Relaxed structures from a DFT study of interstitial C in BiSbTe3 (P2/m)

They can include metastable forms and reference structures, such as a clean host or a free molecule. Learned potentials proposed many of the starting structures, and made any amorphous part.

A periodic cell (Bi10CSb10Te30, charge +2), relaxed in r2SCAN+rVV10 with forces of up to 0.16 eV/Å left:
51
Lattice="-7.5259 8.6777 0.0044 5.0161 4.3389 10.3884 2.5098 8.6777 -10.3928" pbc="T T T"
Sb 1.146 10.858 -8.537
Bi -2.509 13.09 -8.252
Te 0.08 8.73 -6.729
Te 0.131 13.03 -6.699
Te -3.817 15.232 -6.598
Te -1.181 6.51 -3.829
Te -1.185 10.829 -3.776
Te -1.238 15.143 -3.793
Te 2.392 8.68 -3.71
Te -5.106 13.01 -3.729
Te 2.415 13.033 -3.683
Bi -2.436 8.669 -2.063
Bi -2.528 12.943 -2.061
Sb 1.17 15.122 -2.064
Sb 1.219 6.487 -2.042
Sb -6.292 10.88 -1.982
Bi 5.01 13.153 -1.983
Bi -2.618 17.226 -2.045
Sb 1.242 10.846 -1.937
Te -0.03 4.341 -0.058
Te -3.784 6.438 -0.069
Te 0.024 8.649 -0.025
Te -3.757 10.812 -0.036
Te 3.787 10.861 -0.025
Te -0.001 13.034 -0.025
Te -3.735 15.195 -0.029
Te 3.792 15.224 0.016
Te -0.037 17.298 0.108
Bi 2.458 4.331 1.917
Sb -1.23 10.797 1.935
Sb -1.146 15.396 1.948
Bi -5.02 8.611 1.956
Bi 2.53 8.714 1.993
Sb 6.271 10.941 1.99
Bi 2.449 12.996 2.026
Sb -1.203 6.556 2.12
Te 1.228 6.502 3.728
Te 5.14 8.727 3.67
Te 1.196 10.826 3.735
Te 1.547 2.149 3.843
Te -2.54 8.796 3.751
Te -2.654 12.626 3.829
Te 1.207 15.19 3.786
C -3.761 10.818 4.501
Te 3.851 6.494 6.57
Te -0.078 8.693 6.653
Te -3.773 10.883 6.681
Te -0.047 13.017 6.67
Bi 2.559 8.665 8.254
Sb -1.059 10.875 8.337
Te 4.991 4.37 10.38

A periodic cell (Bi20CSb20Te60, charge +2), relaxed in r2SCAN+rVV10 with forces of up to 0.12 eV/Å left:
101
Lattice="10.0357 4.3389 -10.3972 -2.5098 13.0166 10.3928 12.5419 4.3389 10.384" pbc="T T T"
Te 7.639 4.33 -6.7
Te 11.234 6.501 -6.634
Te 6.35 6.526 -3.779
Te 13.888 6.516 -3.774
Te 9.995 4.358 -3.71
Te 9.982 8.705 -3.701
Bi 5.039 4.362 -2.093
Bi 12.558 8.688 -2.071
Sb 8.785 6.529 -2.024
Sb 16.297 6.475 -1.996
Sb 8.781 10.865 -1.975
Te 0.027 0.032 0.016
Te 7.523 4.347 -0.032
Te 3.771 6.496 -0.003
Te 11.309 6.532 -0.03
Te 7.546 8.685 -0.013
Te 11.315 10.855 -0.016
Te 7.54 13.027 -0.014
Te 3.861 2.183 0.101
Te 15.045 8.645 0.061
Bi 10.01 4.385 1.897
Sb 13.887 6.671 1.922
Sb 6.287 6.519 1.979
Bi 2.491 8.649 2.047
Bi 10.038 8.687 2.011
Sb 21.372 10.845 1.972
Sb 6.303 10.856 1.972
Sb 13.824 10.909 2.008
Bi 10.021 13.01 2.008
Bi 17.554 13.031 2.049
Sb 6.289 15.171 1.988
Sb 13.857 15.2 2.018
Bi 2.49 4.363 2.051
Bi 17.614 8.694 2.056
Bi 9.994 17.333 2.062
Te 5.099 4.321 3.661
Te 8.738 6.488 3.714
Te 16.248 6.522 3.735
Te 5.095 8.671 3.668
Te 12.634 8.703 3.665
Te 8.723 10.841 3.734
Te 5.095 13.005 3.673
Te 12.609 13.035 3.681
Te 20.139 13.024 3.684
Te 16.248 15.21 3.734
Te 12.624 17.357 3.659
Te 1.167 6.516 3.778
Te 16.256 10.856 3.76
Te 8.711 15.158 3.76
Te 3.865 6.523 6.622
Te 11.371 6.502 6.63
Te 3.859 10.859 6.625
Te 11.377 10.853 6.62
Te 3.866 15.211 6.601
Te 11.36 15.193 6.621
Te 18.881 15.185 6.64
Te 7.476 4.367 6.714
Te -0.024 8.701 6.71
Te 7.498 8.676 6.697
Te 15.002 8.693 6.662
Te 7.471 13.015 6.692
Te 14.991 13.022 6.698
Te 14.974 17.346 6.707
Sb 13.736 6.516 8.31
Sb 6.294 6.569 8.348
Bi 2.586 13.035 8.305
Bi 10.061 13.019 8.345
Bi 10.06 17.367 8.335
Bi 9.982 4.424 8.448
Bi 2.556 8.676 8.36
Bi 10.091 8.719 8.366
Sb 6.278 10.875 8.406
Sb 13.806 10.863 8.385
Bi 17.572 13.01 8.353
Sb 6.288 15.206 8.368
Sb 13.763 15.177 8.404
Bi 17.515 17.271 8.382
Sb -1.08 10.864 8.453
Te 1.261 10.869 10.347
Te 8.794 6.534 10.401
Te 5.036 8.68 10.394
Te 12.562 8.706 10.421
Te 8.802 10.821 10.366
Te 5.029 13.014 10.351
Te 12.553 12.982 10.374
Te 8.804 15.18 10.353
Te 16.31 15.189 10.366
Te 12.55 17.36 10.378
Te 16.314 19.526 10.39
Bi 7.54 13.009 12.33
Sb 3.667 15.196 12.276
Sb 11.336 15.154 12.338
Sb 11.267 10.849 12.438
Bi 15.042 17.364 12.417
Te 10 13.152 14.126
Te 13.735 15.174 14.127
Te 6.602 15.194 14.249
Te 9.932 17.058 14.163
C 8.815 15.218 14.881
Te 8.841 15.244 17.097
Te 12.511 17.371 17.078

A periodic cell (Bi20CSb20Te60, charge +4), relaxed in r2SCAN+rVV10:
101
Lattice="10.0357 4.3389 -10.3972 -2.5098 13.0166 10.3928 12.5419 4.3389 10.384" pbc="T T T"
Te 7.571 4.352 -6.68
Te 11.21 6.48 -6.671
C 10.458 6.491 -4.742
Te 10.012 8.325 -3.879
Te 10.014 4.671 -3.841
Te 6.314 6.51 -3.701
Te 13.942 6.512 -3.745
Bi 4.987 4.315 -2.032
Sb 16.363 6.519 -2
Bi 12.635 8.598 -1.984
Sb 8.672 11.092 -1.864
Sb 8.632 6.504 -1.771
Te 7.528 13.012 -0.077
Te 3.744 2.156 0.005
Te 7.511 4.331 0.002
Te 3.772 6.528 0.016
Te 11.282 6.507 0.003
Te 7.511 8.706 -0.001
Te 15.051 8.689 -0.029
Te 11.316 10.832 -0.019
Te 18.814 10.842 -0.001
Te 11.297 15.145 0.005
Bi 2.566 4.521 1.932
Sb 21.166 10.898 1.886
Bi 10.093 17.166 1.876
Bi 10.012 4.316 2.049
Sb 6.312 6.522 2.018
Sb 13.764 6.49 1.996
Bi 2.47 8.736 2.027
Bi 10.028 8.665 2.028
Sb 13.787 10.812 1.972
Bi 10.012 12.936 2.02
Bi 17.499 13.029 2.006
Bi 17.511 8.661 2.063
Sb 6.247 10.829 2.062
Sb 13.802 15.089 2.057
Sb 6.264 15.267 2.093
Te 5.085 4.345 3.671
Te 1.189 6.546 3.725
Te 16.209 6.492 3.731
Te 5.07 8.679 3.695
Te 12.603 8.668 3.681
Te 16.225 10.837 3.737
Te 5.081 13.009 3.715
Te 12.579 12.98 3.692
Te 20.107 12.993 3.657
Te 8.731 15.137 3.72
Te 12.607 17.317 3.656
Te 8.728 6.504 3.759
Te 8.703 10.821 3.766
Te 16.248 15.18 3.751
Te 3.838 6.463 6.609
Te 11.354 6.533 6.619
Te 3.809 10.835 6.622
Te 11.353 10.872 6.636
Te 18.888 15.254 6.638
Te 7.473 4.363 6.682
Te -0.094 8.727 6.705
Te 7.474 8.661 6.664
Te 14.97 8.693 6.694
Te 7.431 12.99 6.722
Te 14.985 13.021 6.696
Te 3.799 15.147 6.661
Te 11.369 15.2 6.654
Te 14.963 17.367 6.669
Bi 10.058 4.356 8.327
Sb 6.242 6.508 8.32
Bi 2.527 8.62 8.276
Bi 10.052 8.694 8.338
Sb -1.302 10.938 8.344
Bi 2.445 12.996 8.329
Bi 17.581 13.089 8.305
Bi 17.491 17.405 8.334
Sb 13.769 6.539 8.392
Sb 6.248 10.764 8.365
Sb 13.769 10.859 8.374
Bi 10.019 13.024 8.374
Sb 13.795 15.171 8.399
Bi 10.176 17.382 8.394
Sb 6.136 14.95 8.511
Te 5.013 13.007 10.317
Te 5 8.677 10.375
Te 12.521 8.669 10.4
Te 8.762 10.842 10.381
Te 12.532 13.021 10.387
Te 8.774 15.201 10.383
Te 16.307 15.21 10.376
Te 12.546 17.36 10.365
Te 16.299 19.538 10.373
Te 20.05 21.682 10.38
Sb 11.29 10.857 12.356
Bi 7.545 13.025 12.411
Sb 3.741 15.179 12.428
Sb 11.276 15.18 12.37
Bi 15.073 17.363 12.426
Te 10.092 13.012 14.066
Te 6.193 15.164 14.148
Te 13.714 15.214 14.132
Te 10.09 17.352 14.075
Te 8.832 15.216 17
Te 12.44 17.405 17.055

A periodic cell (Bi10CSb10Te30, charge +4), relaxed in r2SCAN+rVV10 with forces of up to 0.10 eV/Å left:
51
Lattice="-7.5259 8.6777 0.0044 5.0161 4.3389 10.3884 2.5098 8.6777 -10.3928" pbc="T T T"
Te 2.515 8.723 -10.333
Sb 1.122 10.898 -8.417
Bi -2.639 12.987 -8.318
Te 0.075 8.715 -6.661
Te -0.04 12.992 -6.664
Te -3.765 15.263 -6.603
Te -1.173 6.486 -3.851
Te -1.186 10.832 -3.802
Te -1.169 15.261 -3.76
Te 2.386 8.608 -3.715
Te -5.074 13.008 -3.716
Te 2.472 13.063 -3.654
Bi -2.463 8.635 -2.174
Bi -2.428 13.032 -2.093
Bi 5.222 13.099 -2.089
Bi -2.551 17.371 -2.098
Sb 1.227 6.425 -2.013
Sb -6.185 10.877 -1.974
Sb 1.158 10.597 -1.923
Sb 1.16 15.464 -1.881
Te 0.001 8.665 -0.086
Te -3.722 10.834 -0.059
Te -0.022 17.385 -0.056
Te -0.037 4.32 -0.02
Te 3.76 10.869 0.032
Te 0.032 13.037 -0.01
Te -3.732 15.201 -0.037
Te 3.801 15.226 0.049
Te -3.728 6.511 0.063
Bi 2.619 4.325 1.785
Bi -4.85 8.558 1.848
Bi 2.697 8.854 1.867
Sb -1.141 10.865 1.996
Bi 2.452 13.054 2.042
Sb -1.232 15.162 1.984
Sb -1.338 6.39 2.094
Sb 6.323 10.975 2.145
Te -2.415 12.982 3.622
Te -2.378 8.651 3.67
Te 5.121 8.673 3.688
Te 1.254 10.829 3.755
Te 1.17 15.168 3.798
Te 1.192 2.52 3.979
Te 1.213 6.197 3.96
C 0.757 4.353 4.817
Te 3.874 6.511 6.522
Te -3.7 10.885 6.603
Te -0.104 8.796 6.706
Te -0.101 13.058 6.662
Bi 2.605 8.616 8.214
Sb -1.263 10.921 8.369

A periodic cell (Bi20CSb20Te60, charge +4), relaxed in r2SCAN+rVV10:
101
Lattice="10.0357 4.3389 -10.3972 -2.5098 13.0166 10.3928 12.5419 4.3389 10.384" pbc="T T T"
Te 7.58 4.359 -6.692
Te 11.211 6.84 -6.477
C 10.797 8.685 -5.631
Te 6.358 6.487 -3.754
Te 9.96 4.266 -3.66
Te 13.861 6.499 -3.738
Te 9.985 8.691 -3.712
Bi 5.007 4.307 -2.116
Bi 12.642 8.597 -1.97
Sb 8.705 6.268 -1.904
Sb 16.305 6.485 -1.944
Sb 8.698 11.07 -1.857
Te 7.526 4.334 -0.055
Te 3.792 2.144 -0.028
Te 3.795 6.506 -0.048
Te 11.292 6.49 0.002
Te 7.531 8.683 0.009
Te 15.052 8.685 0.007
Te 22.532 8.71 -0.003
Te 18.843 10.839 0.043
Te 11.281 10.863 0.003
Te 7.517 13.03 -0.038
Te 15.009 13.014 -0.011
Te 11.285 15.179 0.031
Bi 2.639 4.342 1.792
Bi 2.623 8.823 1.837
Bi 10.105 17.186 1.824
Sb 21.212 10.921 1.886
Bi 10.041 4.309 2.043
Sb 6.336 6.541 1.984
Sb 13.788 6.476 1.993
Bi 10.028 8.643 2.034
Sb 6.346 10.829 2.012
Sb 13.771 10.812 2.02
Bi 17.434 12.994 2.039
Sb 13.846 15.144 2.009
Bi 17.525 8.643 2.069
Bi 10.042 12.961 2.08
Sb 6.256 15.242 2.116
Te 5.084 4.331 3.644
Te 20.013 13.006 3.646
Te 12.595 8.64 3.695
Te 5.095 8.683 3.654
Te 5.096 13.012 3.71
Te 12.603 12.987 3.712
Te 8.721 15.215 3.748
Te 12.574 17.323 3.682
Te 8.718 6.484 3.757
Te 16.209 6.488 3.771
Te 8.73 10.808 3.779
Te 16.198 10.804 3.767
Te 16.22 15.175 3.777
Te 1.175 6.185 3.895
Te 3.84 6.46 6.621
Te 11.356 6.512 6.618
Te 3.835 10.819 6.614
Te 11.359 10.857 6.614
Te 3.844 15.147 6.601
Te 11.356 15.179 6.643
Te 18.895 15.244 6.637
Te 7.438 4.335 6.714
Te 7.461 8.678 6.698
Te 14.96 8.678 6.664
Te -0.097 8.752 6.746
Te 7.474 12.996 6.696
Te 15.005 13.029 6.693
Te 14.957 17.358 6.713
Bi 10.035 4.365 8.346
Sb 6.252 6.508 8.338
Bi 2.526 8.585 8.307
Bi 10.08 8.687 8.32
Sb 13.794 10.871 8.347
Bi 2.546 13.006 8.287
Bi 17.63 13.04 8.303
Bi 17.567 17.451 8.276
Sb 13.765 6.528 8.382
Sb 6.202 10.831 8.361
Sb -1.271 10.95 8.381
Bi 10.048 13.012 8.356
Sb 6.278 15.106 8.404
Sb 13.746 15.16 8.393
Bi 10.048 17.33 8.388
Te 12.518 8.667 10.371
Te 8.798 10.838 10.441
Te 4.995 12.977 10.4
Te 12.536 12.975 10.393
Te 8.768 15.164 10.39
Te 16.324 15.191 10.408
Te 12.543 17.333 10.398
Te 16.285 19.517 10.38
Sb 11.122 10.809 12.313
Bi 7.479 13.024 12.421
Sb 11.318 15.148 12.366
Bi 15.043 17.387 12.45
Sb 3.763 15.112 12.477
Te 10.07 12.975 14.046
Te 13.755 15.133 14.103
Te 10.102 17.318 14.069
Te 6.192 15.177 14.176
Te 8.863 15.247 16.999
Te 12.479 17.381 17.062

A periodic cell (Bi10CSb10Te30, charge +4), relaxed in r2SCAN+rVV10:
51
Lattice="-7.5259 8.6777 0.0044 5.0161 4.3389 10.3884 2.5098 8.6777 -10.3928" pbc="T T T"
Bi -2.517 13.055 -8.283
Sb 1.222 10.933 -7.548
Te 0.061 8.479 -6.655
Te -3.839 15.169 -6.665
Te 3.888 10.777 -6.471
Te -0.123 13.399 -6.154
Te -1.179 15.068 -3.955
Te -1.221 6.483 -3.828
Te -1.221 10.745 -3.806
Te -5.07 13.015 -3.795
Te 2.422 8.62 -3.685
Te 2.436 12.962 -3.707
Sb 1.264 6.469 -2.17
Sb -6.205 10.803 -2.192
Bi -2.47 12.945 -2.132
Bi 5.018 13.017 -2.138
Bi -2.489 8.611 -2.025
Sb 1.201 10.777 -1.991
Sb 1.312 15.105 -1.989
Bi -2.498 17.406 -1.965
Te -3.795 10.839 -0.063
Te 3.804 10.769 -0.136
Te 0.041 12.984 -0.073
Te 3.777 15.128 -0.137
Te -0.062 0.24 0.047
Te -3.756 6.474 0.005
Te -0.038 8.594 0.029
Te -3.775 15.103 0.007
Te 0.053 17.316 0.004
Te -0.046 3.971 0.115
C -0.705 2.094 0.788
Sb 6.31 10.739 1.949
Sb -1.192 10.858 1.93
Sb -1.24 15.181 1.916
Bi -4.958 8.662 1.981
Bi 2.511 8.653 1.951
Bi 2.459 13.077 2.016
Bi 2.607 4.353 2.073
Sb -1.246 6.584 2.167
Te 5.133 8.627 3.619
Te -2.384 8.744 3.71
Te 1.223 10.848 3.681
Te -2.367 12.994 3.701
Te 1.238 6.527 3.777
Te 1.209 15.162 3.754
Te 3.79 6.505 6.529
Te -3.705 10.768 6.59
Te -0.052 12.971 6.587
Te -0.038 8.716 6.667
Bi 2.536 8.619 8.302
Sb -1.168 10.821 8.275

A periodic cell (Bi10CSb10Te30), relaxed in r2SCAN+rVV10 with forces of up to 0.17 eV/Å left:
51
Lattice="-7.5259 8.6777 0.0044 5.0161 4.3389 10.3884 2.5098 8.6777 -10.3928" pbc="T T T"
Bi -2.451 13.04 -8.358
Sb 1.172 10.646 -8.256
Te 0.258 13.007 -6.794
Te 3.677 10.852 -6.711
Te 0.022 8.456 -6.551
Te -3.773 15.175 -6.589
Te -1.149 10.863 -3.78
Te -1.26 15.151 -3.828
Te 2.477 13.055 -3.712
Te 2.398 8.66 -3.582
Te -1.04 6.468 -3.522
Te -5.177 13.085 -3.486
Sb -6.176 10.699 -2.142
Bi 5.081 12.982 -2.051
Bi -2.493 17.362 -2.101
Bi -2.469 8.668 -2.033
Sb 1.329 10.842 -2.024
Bi -2.475 12.987 -2.047
Sb 1.212 15.129 -1.993
Sb 1.258 6.493 -1.295
Te -0.384 3.576 -0.23
Te -3.681 6.451 -0.072
Te -3.813 10.877 0.021
Te 3.81 10.863 -0.001
Te 0.012 13.058 0.037
Te 3.666 15.124 -0.025
Te 0.062 17.364 0
Te 0 21.568 0.004
Te 0.045 8.87 0.08
Te -3.571 15.284 0.115
C 0.547 5.294 0.517
Sb -0.89 6.461 1.799
Bi 2.383 4.532 1.907
Bi -4.987 8.699 2.046
Sb 6.325 10.83 2.027
Bi 2.487 13.013 2.039
Bi 2.566 8.788 2.143
Sb -1.315 10.911 2.186
Sb -1.148 15.18 2.17
Te -2.459 8.739 3.723
Te 1.258 6.606 3.831
Te 5.15 8.66 3.801
Te 1.192 10.887 3.848
Te -2.392 13.091 3.798
Te 1.338 15.221 3.864
Te 3.856 6.457 6.552
Te -0.267 8.656 6.563
Te -3.704 10.857 6.582
Te 0.064 12.881 6.578
Bi 2.358 8.628 8.169
Sb -1.244 10.777 8.387

A periodic cell (Bi10CSb10Te30, charge +1, atomic moments summing to 0.6 μB), relaxed in r2SCAN+rVV10 with forces of up to 0.22 eV/Å left:
51
Lattice="-7.5259 8.6777 0.0044 5.0161 4.3389 10.3884 2.5098 8.6777 -10.3928" pbc="T T T"
Te 2.492 8.731 -10.348
Sb 1.227 10.829 -8.38
Bi -2.532 13.04 -8.346
Te 0.071 13.001 -6.664
Te 0.082 8.674 -6.65
Te 3.696 10.862 -6.625
Te -3.817 15.213 -6.631
Te -1.081 15.456 -3.877
Te -1.226 10.867 -3.757
Te -1.217 6.515 -3.746
Te 2.402 8.719 -3.661
Te 2.401 13.042 -3.676
Te -5.092 13.066 -3.709
Bi 4.999 12.996 -2.114
Bi -2.496 13.067 -2.122
Sb 1.248 6.564 -1.981
Bi -2.495 8.69 -2.012
Sb -6.243 10.843 -2.048
Sb 1.243 15.189 -1.99
Sb 1.2 10.838 -1.941
Bi -2.541 17.391 -1.949
Te -0.026 4.327 0.02
Te -3.762 6.499 -0.009
Te 3.753 6.521 0.015
Te -0.03 8.684 -0.003
Te -3.771 10.896 -0.035
Te 3.74 10.89 0.011
Te -0.029 13.031 0.042
Te 3.771 15.184 -0.022
Te -0.018 17.378 0.034
Sb -1.244 6.338 1.952
Bi -5.102 8.747 2.001
Bi 2.477 8.706 1.997
Sb 6.277 10.878 2.004
Sb -1.165 11.057 1.988
Sb -1.236 15.287 2.033
Bi 2.539 4.361 2.065
Bi 2.522 13.094 2.065
Te 1.185 6.503 3.734
Te -2.344 8.67 3.678
Te 5.065 8.699 3.703
Te -2.417 13.06 3.746
Te 1.213 10.899 3.757
Te 1.201 15.225 3.801
C -2.472 8.733 5.846
Te 3.796 6.509 6.629
Te -0.298 8.707 6.639
Te -3.617 10.692 6.562
Te -0.103 13.02 6.697
Bi 2.602 8.685 8.405
Sb -1.291 10.918 8.435

A periodic cell (Bi20CSb20Te60, charge +3, atomic moments summing to 0.6 μB), relaxed in r2SCAN+rVV10:
101
Lattice="10.0357 4.3389 -10.3972 -2.5098 13.0166 10.3928 12.5419 4.3389 10.384" pbc="T T T"
Te 7.594 4.401 -6.72
Te 11.235 6.517 -6.674
Te 6.343 6.48 -3.805
Te 13.885 6.516 -3.755
Te 10 4.403 -3.688
Te 9.978 8.685 -3.727
Sb 8.774 6.466 -2.08
Bi 12.559 8.683 -2.066
Sb 8.792 10.891 -2.08
Bi 4.998 4.338 -2.016
Sb 16.319 6.509 -2.021
Te 7.629 13.161 -0.114
Te 3.776 2.159 -0.045
Te 7.533 4.325 -0.038
Te 3.762 6.503 -0.047
Te 11.279 6.531 -0.016
Te 15.055 8.667 -0.017
Te 11.277 10.841 0
Te 7.27 8.816 0.228
C 5.708 9.833 1.478
Sb 13.814 6.478 1.948
Sb 13.823 10.81 1.931
Bi 2.495 4.314 1.984
Bi 10.041 4.303 2.017
Sb 6.308 6.297 1.955
Bi 2.305 8.59 2.037
Bi 17.547 8.672 1.976
Sb 21.344 10.883 1.956
Bi 17.546 12.996 2.011
Bi 10.196 13.082 2.024
Sb 13.856 15.189 1.96
Sb 6.297 15.36 1.978
Bi 10.052 17.368 2.014
Bi 10.044 8.647 2.052
Sb 6.761 11.6 2.245
Te 5.118 8.737 3.307
Te 5.069 4.257 3.678
Te 8.706 6.446 3.731
Te 16.237 6.489 3.726
Te 12.617 8.644 3.654
Te 16.237 10.82 3.716
Te 12.692 13.026 3.664
Te 20.123 13.007 3.658
Te 8.754 15.222 3.741
Te 16.261 15.179 3.722
Te 12.642 17.334 3.659
Te 1.135 6.426 3.761
Te 8.977 10.83 3.945
Te 4.984 13.18 3.851
Te 3.85 6.53 6.598
Te 11.348 6.492 6.609
Te 3.831 10.818 6.615
Te 11.364 10.857 6.616
Te 3.859 15.202 6.622
Te 18.892 15.193 6.586
Te 7.472 4.33 6.684
Te -0.046 8.664 6.676
Te 7.439 8.665 6.662
Te 14.983 8.691 6.665
Te 7.475 13.043 6.666
Te 14.99 13.011 6.651
Te 11.408 15.212 6.665
Te 15.009 17.37 6.672
Bi 17.569 12.974 8.233
Sb 13.794 6.54 8.334
Bi 10.037 8.663 8.317
Sb -1.229 10.906 8.311
Bi 2.546 13.029 8.311
Sb 13.777 15.162 8.308
Bi 17.607 17.372 8.31
Bi 10.03 4.341 8.361
Sb 6.265 6.497 8.358
Bi 2.545 8.657 8.363
Sb 6.244 10.804 8.361
Sb 13.796 10.836 8.404
Bi 10.01 12.974 8.357
Sb 6.276 15.144 8.381
Bi 10.08 17.381 8.403
Te 12.549 8.682 10.336
Te 5.036 13.021 10.336
Te 8.786 6.503 10.364
Te 5.031 8.673 10.354
Te 8.781 10.831 10.353
Te 1.267 10.853 10.376
Te -2.497 13.014 10.39
Te 12.538 13.012 10.352
Te 8.791 15.182 10.362
Te 12.581 17.334 10.391
Te 16.327 19.489 10.394
Te 16.586 15.012 10.625
Sb 11.258 10.823 12.357
Bi 7.53 13.006 12.393
Sb 3.785 15.125 12.353
Sb 11.275 15.179 12.369
Bi 15.028 17.346 12.453
Te 10.09 12.988 14.054
Te 13.688 15.145 14.14
Te 6.206 15.154 14.113
Te 10.098 17.327 14.06
Te 8.829 15.178 17.009
Te 12.515 17.414 17.017

A periodic cell (Bi20CSb20Te60, charge +3, atomic moments summing to 0.6 μB), relaxed in r2SCAN+rVV10:
101
Lattice="10.0357 4.3389 -10.3972 -2.5098 13.0166 10.3928 12.5419 4.3389 10.384" pbc="T T T"
Te 10.043 4.348 -10.367
Te 7.601 4.339 -6.681
Te 11.214 6.5 -6.639
Te 13.588 6.539 -3.961
Te 9.891 4.331 -3.674
Te 6.362 6.562 -3.722
Te 9.977 8.706 -3.668
Bi 12.544 8.714 -2.054
Bi 5.047 4.382 -2.03
Sb 8.777 6.57 -1.94
Sb 8.785 10.878 -1.942
C 16.869 7.53 -1.49
Te 15.313 8.541 -0.245
Te 3.769 2.194 0.024
Te 7.517 4.347 0.037
Te 3.763 6.519 0.022
Te 11.307 6.53 -0.002
Te 7.543 8.693 0.007
Te 11.31 10.826 0.01
Te 18.828 10.857 0.036
Te 7.508 13.036 -0.025
Te 15.053 13.028 0.028
Te 11.28 15.199 0.015
Sb 21.33 10.864 1.93
Bi 10 4.366 2.026
Sb 6.287 6.521 2.029
Bi 2.517 8.68 2.017
Sb 6.264 10.848 2.009
Bi 9.995 13 1.977
Bi 17.591 13.031 1.988
Sb 6.283 15.21 2.045
Sb 13.796 15.248 1.998
Bi 10.056 17.413 2.011
Bi 2.504 4.354 2.071
Sb 13.791 6.472 2.102
Bi 10.03 8.686 2.081
Bi 17.561 8.726 2.145
Sb 13.817 10.912 2.084
Te 5.105 4.363 3.721
Te 5.072 8.691 3.696
Te 12.602 8.677 3.739
Te 8.687 10.852 3.75
Te 5.063 12.999 3.706
Te 12.578 12.962 3.686
Te 20.145 13.009 3.689
Te 8.643 15.17 3.693
Te 12.587 17.341 3.713
Te 1.204 6.527 3.779
Te 8.691 6.487 3.793
Te 16.235 6.509 3.799
Te 16.242 10.883 3.797
Te 16.212 15.179 3.755
Te 15.107 17.196 6.521
Te 3.836 6.582 6.648
Te 11.412 6.606 6.613
Te 11.322 15.17 6.644
Te -0.05 8.706 6.715
Te 15.005 8.709 6.715
Te 7.472 8.764 6.702
Te 11.349 10.847 6.661
Te 3.83 10.887 6.663
Te 7.435 13.045 6.718
Te 14.994 12.973 6.725
Te 3.822 15.212 6.652
Te 18.909 15.213 6.659
Te 7.42 4.283 7.07
Sb 13.318 18.778 8.12
Bi 10.238 4.434 8.331
Bi 17.596 17.372 8.302
Sb 13.839 6.545 8.397
Sb 6.217 6.73 8.417
Bi 2.502 8.731 8.377
Bi 10.046 8.715 8.397
Sb 13.783 10.839 8.42
Sb -1.235 10.854 8.396
Sb 6.247 10.922 8.416
Bi 2.511 13.049 8.384
Bi 10.025 13.023 8.353
Bi 17.592 13.036 8.418
Sb 13.781 15.032 8.412
Sb 6.22 15.203 8.417
Bi 9.881 17.315 8.372
Te 16.029 19.706 10.134
Te 12.541 8.686 10.439
Te 8.78 10.864 10.432
Te 4.998 13.014 10.446
Te 12.539 13.044 10.376
Te 8.77 15.193 10.401
Te 16.291 15.234 10.375
Te 12.452 17.247 10.485
Sb 11.302 10.811 12.436
Sb 3.794 15.244 12.412
Bi 7.493 13.011 12.467
Sb 11.264 15.144 12.467
Bi 15.011 17.348 12.46
Te 10.071 12.989 14.138
Te 13.748 15.205 14.149
Te 10.078 17.374 14.121
Te 6.201 15.223 14.16
Te 8.902 15.23 17.008
Te 12.495 17.4 17.099

A periodic cell (Bi20CSb20Te60, charge +3, atomic moments summing to 0.6 μB), relaxed in r2SCAN+rVV10:
101
Lattice="10.0357 4.3389 -10.3972 -2.5098 13.0166 10.3928 12.5419 4.3389 10.384" pbc="T T T"
Sb 8.766 6.494 -7.401
Te 7.458 3.988 -6.528
Te 11.503 6.494 -6.491
Te 6.346 6.483 -3.762
Te 9.975 4.317 -3.717
Te 13.9 6.521 -3.747
Te 9.997 8.697 -3.685
Bi 5.051 4.311 -2.023
Sb 8.783 6.477 -2.021
Sb 16.318 6.495 -1.989
Bi 12.549 8.638 -1.997
Sb 8.766 10.821 -1.952
Te 7.553 8.658 -0.05
Te 3.741 2.154 -0.008
Te 7.532 4.321 -0.031
Te 3.752 6.488 -0.013
Te 11.292 6.49 -0.035
Te 15.098 8.675 -0.02
Te 11.305 10.839 -0.007
Te 7.539 13.015 -0.019
Te 11.267 15.174 0.007
Sb 6.304 10.793 1.948
Bi 10.026 4.318 2.023
Bi 2.554 4.357 2.014
Sb 6.304 6.492 1.96
Sb 13.793 6.511 1.953
Bi 17.519 8.624 2.045
Bi 2.508 8.673 2.015
Bi 10.05 8.663 2.02
Sb 13.826 10.832 1.977
Bi 10.028 12.979 2.035
Bi 17.535 13.046 2.031
Sb 6.279 15.064 2.023
Sb 13.803 15.147 1.961
Bi 10.066 17.312 2.023
Te 5.103 4.334 3.641
Te 1.203 6.52 3.749
Te 8.72 6.487 3.725
Te 16.215 6.481 3.709
Te 5.102 8.654 3.651
Te 12.622 8.651 3.662
Te 8.715 10.806 3.736
Te 16.245 10.828 3.743
Te 5.1 12.94 3.654
Te 12.62 12.979 3.668
Te 16.23 15.169 3.723
Te 12.616 17.319 3.659
Te 19.997 13.316 3.849
Te 8.725 15.145 3.757
Te 7.459 4.335 6.64
Te 11.355 6.514 6.56
Te 7.458 8.697 6.647
Te 3.835 10.841 6.649
Te 11.349 10.87 6.579
Te 11.364 15.179 6.615
Te 3.882 6.519 6.683
Te 15.003 8.68 6.658
Te 7.461 13.014 6.68
Te 14.967 12.96 6.725
Te 3.815 15.137 6.653
Te 18.879 15.205 6.663
Te 14.991 17.34 6.689
Te -0.067 8.749 6.75
Bi 10.03 4.301 8.23
Bi 10.031 8.721 8.237
Sb 6.267 6.499 8.293
Sb 13.81 6.509 8.27
Sb -1.282 10.837 8.328
Sb 13.791 10.85 8.302
Bi 10.047 17.344 8.321
Bi 2.543 8.69 8.41
Sb 6.266 10.86 8.382
Bi 2.517 12.989 8.385
Bi 10.033 13.03 8.351
Bi 17.607 12.998 8.358
Sb 6.269 15.165 8.38
Sb 13.767 15.205 8.398
Bi 17.55 17.349 8.385
Te 12.563 17.362 10.341
Te 5.055 8.662 10.388
Te 8.795 10.828 10.376
Te 5.02 12.991 10.377
Te 12.543 13.003 10.378
Te 8.781 15.175 10.364
Te 16.316 15.177 10.36
Te 16.328 19.543 10.361
Te 12.37 4.63 10.518
Te 9.185 6.501 10.54
Te 12.364 8.361 10.522
C 11.332 6.496 11.153
Sb 3.777 15.156 12.337
Sb 11.322 15.209 12.339
Sb 11.286 10.936 12.384
Bi 7.519 13.016 12.377
Bi 15.049 17.339 12.358
Te 10.124 13.054 14.04
Te 10.106 17.347 14.044
Te 6.198 15.159 14.116
Te 13.741 15.196 14.097
Te 8.841 15.165 16.983
Te 12.486 17.356 17.056
